* clean tungsten (110) surface, reaction HfCl4 → HfCl3* + Cl* at a full inhibitor layer of FC6H4NH2 (bound by FC6H4NH2 → C6H5NF* + ½ H2; 2.7 per nm²), less one molecule per cell,, 10 Pa gas pressure, 1.48 nm² cell: transition-state theory on r2SCAN+rVV10 (remark: not checked against measurements; from a constrained structure, not a true saddle; with estimated vibrations) log10(r_net / s⁻¹) per site at 150 °C, competing reactions neglected 4.2, log10(r_net / s⁻¹) per site at 250 °C, competing reactions neglected 4.1, log10(r_net / s⁻¹) per site at 350 °C, competing reactions neglected 4.1
* Si(100)-(2×1), with one OH and one H on each dimer, and every OH on the same side of the row, reaction Si-H* + Ru(tmm)(CO)3 → Si-Ru(CO)3(tmm·H)* (Ru(tmm)(CO)3 = tricarbonyl(trimethylenemethane)ruthenium), 1.18 nm² cell: optB88-vdW//r2SCAN+rVV10 (remark: not checked against measurements) reaction energy from the separated reactants to the adsorbed products -0.81 eV